Calculated properties

PET-OMat-S (machine-learned potential) predicts that GaAl2P2N (Imm2, No. 44) has a shear modulus (Hill average) of 57.18 GPa, a Young's modulus (Hill average) of 144.0 GPa, a Poisson's ratio (Hill average) of 0.259, a Vickers hardness (empirical estimate) of 8.635 GPa, a longitudinal speed of sound in a polycrystal of 7.389 km/s and a transverse speed of sound in a polycrystal of 4.212 km/s.
MACE-MPA-0 (machine-learned potential) predicts that Na3BiSe4 (I-42m, No. 121) has a shear modulus (Hill average) of 3.99 GPa, a Young's modulus (Hill average) of 11.24 GPa, an elastic constant C11 of 28.50 GPa, an elastic constant C12 of 21.51 GPa, an elastic constant C13 of 19.43 GPa and an elastic constant C33 of 19.78 GPa.
PET-OMAD-S (machine-learned potential) gives RbMgInBr6 (P312, No. 149) a shear modulus (Hill average) of 6.98 GPa, a Young's modulus (Hill average) of 18.21 GPa, an elastic constant C11 of 30.39 GPa, an elastic constant C12 of 13.50 GPa, an elastic constant C13 of 7.23 GPa and an elastic constant C33 of 24.67 GPa.
PET-OMAD-S (machine-learned potential) predicts that Cs2Li2MgZnS4 (C222, No. 21) has a shear modulus (Hill average) of 20.22 GPa, a Young's modulus (Hill average) of 47.98 GPa, a highest zone-centre vibration of the computed cell of 453.6 cm⁻¹, an energy of mixing from CsLiMgS2 and CsLiZnS2 in the I-4m2 structure of 1.982 meV/atom, a Poisson's ratio (Hill average) of 0.187 and a longitudinal speed of sound in a polycrystal of 3.827 km/s.
PET-OMat-S (machine-learned potential) predicts that Sc2TiAl (Fm-3m, No. 225) has a shear modulus (Hill average) of 26.70 GPa, a Young's modulus (Hill average) of 71.23 GPa, an elastic constant C11 of 81.49 GPa, an elastic constant C12 of 66.52 GPa, an elastic constant C44 of 57.88 GPa and a Poisson's ratio (Hill average) of 0.334.
PET-OMAD-S (machine-learned potential) predicts that PtAuAl2 (Fm-3m, No. 225) has a shear modulus (Hill average) of 29.67 GPa, a Young's modulus (Hill average) of 83.77 GPa, an elastic constant C11 of 172.8 GPa, an elastic constant C12 of 150.7 GPa, an elastic constant C44 of 56.03 GPa and a Poisson's ratio (Hill average) of 0.412.
PET-OMat-S (machine-learned potential) predicts that NaRhTe2 (R-3m, No. 166) has a shear modulus (Hill average) of 13.71 GPa, a Young's modulus (Hill average) of 35.79 GPa, an elastic constant C11 of 83.59 GPa, an elastic constant C12 of 33.81 GPa, an elastic constant C13 of 22.66 GPa and an elastic constant C33 of 22.50 GPa.
MACE-MPA-0 (machine-learned potential) gives Nb5Mn (Cmmm, No. 65) a shear modulus (Hill average) of 49.87 GPa, a Young's modulus (Hill average) of 136.4 GPa, a Poisson's ratio (Hill average) of 0.367, a longitudinal speed of sound in a polycrystal of 5.317 km/s, a transverse speed of sound in a polycrystal of 2.434 km/s and an elastic Debye temperature of 317.1 K.
MACE-MPA-0 (machine-learned potential) predicts that ScZnGaAl (Pmmm, No. 47) has a shear modulus (Hill average) of 57.29 GPa, a Young's modulus (Hill average) of 141.0 GPa, a Poisson's ratio (Hill average) of 0.230, a longitudinal speed of sound in a polycrystal of 5.664 km/s, a transverse speed of sound in a polycrystal of 3.353 km/s and an elastic Debye temperature of 431.1 K.
PET-OMAD-S (machine-learned potential) gives Hf3TiSe8 (C2/m, No. 12) a shear modulus (Hill average) of 39.81 GPa, a Young's modulus (Hill average) of 96.34 GPa, a Poisson's ratio (Hill average) of 0.210, a longitudinal speed of sound in a polycrystal of 3.887 km/s, a transverse speed of sound in a polycrystal of 2.355 km/s and an elastic Debye temperature of 270.8 K.
GFN1-xTB (tight binding) gives ZrV3C4 (Pm-3m) a shear modulus (Hill average) of 119.1 GPa, a Young's modulus (Hill average) of 305.4 GPa, an elastic constant C11 of 492.6 GPa, an elastic constant C12 of 104.4 GPa, an elastic constant C44 of 84.91 GPa and a Poisson's ratio (Hill average) of 0.282.
PBEsol gives AlIn5N6 (R3, No. 146) a shear modulus (Hill average) of 61.80 GPa, a Young's modulus (Hill average) of 162.2 GPa, an elastic constant C11 of 234.0 GPa, an elastic constant C12 of 109.5 GPa and an elastic constant C13 of 91.61 GPa.